Computed values

Task: estimate the r²SCAN result for MnO8Pa2Zn [C2, no. 5].
Answer: ΔE to next VB (same spin) 0.03 eV

Task: estimate the r²SCAN result for F2In2O5Sr3 [I4/mmm, no. 139].
Answer: me* (∥ ab) 0.30 m₀ and electron mass parallel to the c-axis 0.55 m₀

Task: estimate the r²SCAN+rVV10 result for NbPdTe5 [Pnma].
Answer: 4d orbital population per Pd atom (occupied states) 9.2, EF-referenced center of mass of the occupied Pd 4d partial DOS -3.73 eV, 4d orbital population per Nb atom (occupied states) 4.3, EF-referenced center of mass of the occupied Nb 4d partial DOS -2.76 eV, 5s orbital population per Te atom (occupied states) 1.8 and EF-referenced center of mass of the occupied Te 5s partial DOS -11.45 eV

Q: What does r²SCAN give for As3TiV2 [Pmc21, no. 26]?
A: The 4p orbital population per As atom (occupied states) is 3.8 and the EF-referenced center of mass of the occupied As 4p partial DOS is -3.53 eV.